crystal & symmetry & functional & calculated smallest direct gap [eV] \\
\hline
tetragonal Li₂NiH₄ & I4/mmm, tetragonal & GW (G0W0 from PBE) & 1.755 \\
tetragonal InGaAl₂P₄ & P4̄2m, tetragonal & DFT-PBEsol & 1.524 \\